The etch step (*O)3Si(CH3) + HCl(g) → (*O)3SiCl + CH4(g) (HCl replacing CH3) on amorphous SiO2 surface bearing 4.1 Si-CH3 groups per square nanometer (Si site, reactant r(Si-O) = 1.62, 1.64, 1.67 Å and r(Si-C) = 1.85 Å, rupture of the 1.85 Å bond, A_cell = 1.45 nm²) was studied in r2SCAN+rVV10 (remark: not checked against measurements; one patch of a glass that a learned potential made; one site of one small amorphous model), where its adsorption energy of the pre-reaction complex (negative if exothermic) equals -0.32 eV.
The etch step (*Si)2(*SiBr)SiBr + Br(g) → (*Si)(*SiBr)SiBr2 + *Si• (Br• breaking the Si-Si back bond) on Si(100)-(2×1), with one Br on each dimer atom (1.18 nm² cell) was studied in rev-vdW-DF2//r2SCAN+rVV10 (remark: not checked against measurements; without the halogen atom's spin-orbit coupling), where its adsorption energy of the unreacted molecule (negative = exothermic) equals -0.46 eV.